Simulation summary

- ζ-Nb2O5, N_i: r2SCAN with HSE06 band edges (remark: a lower state may be missing; the guest may have taken a host atom's site; an unsure finite-size correction; the host's gap is unsure) (+3/+5) transition level above the valence band 1.96 eV, (+3/+5) transition level below the conduction band 2.10 eV